Simulation summary

1. Ga4TeSe2S in P3m1, N substituting for S, 1 in 4: PBE+D3 (remark: doubtful) net μ_spin per cell 0.220 μ_B, largest atomic spin magnetic moment 0.060 μ_B
2. HfMoSi(0 0 1) in Pnma, No. 62, d_slab = 8.1 Å: PET-OMAD-S (machine-learned potential) surface energy 2.58 J/m^2